Calculated properties

Zn3Al (space group C2/m) | optB88-vdW | mean atomic volume 15 Å^3/atom
YNbN2 (space group #194) | mBEEF | mean atomic volume 12 Å^3/atom